compound; space group; case; method; remark; result
CaPb2S3; #164; -; DFT-PBEsol; without LO-TO splitting; highest Γ-point phonon frequency 262 cm⁻¹
Co2AgCu3; #123; on the lattice of Pt2AgCu3; DFT (r2SCAN); -; total magnetic moment per atom 0.63 Bohr magnetons per atom